First-principles data

formula, system, theory, remark, result
gas-phase dissociative electron attachment e⁻ + GaEt3 → GaEt2⁻ + C2H5, -, B2GP-PLYP-D3(BJ)//ωB97X-D3(BJ), not checked against measurements, thermochemical onset at 0 K 1.96 eV
"hexafluoroacetylacetone (enol) adsorbed on fluorinated monoclinic HfO2(001), with 7.6 bridging F per nm²", "coverage 0.95 per nm², intact", r²SCAN+rVV10, "not checked against measurements; one of several forms of this termination; the surface is metastable, as it has a lower form; at best metastable, as a reacted form is lower in r2SCAN+rVV10", "energy of adsorption, negative when adsorption is favorable -1.38 eV"